Crystal & System & Method & Remark & C_Q(¹⁷O) [MHz] & Quadrupole asymmetry parameter η \\
\hline
amorphous 1:4:1 indium-gallium-zinc oxide & O atom (bonded to 2 In and 1 Ga; 3.78 Å from the defect) at interstitial H (charge -1; as a hydroxyl; nearest metals Ga at 2.3 Å, Zn at 2.6 Å, Ga at 2.6 Å, In at 2.8 Å and Zn at 2.9 Å) & r²SCAN & such values missed their lab check; a learned potential made the glass; metals trap two of the electrons, and in HSE06 such forms are almost never as stable as charge +1; includes a lasting rearrangement of the glass & 4.73 & 0.57 \\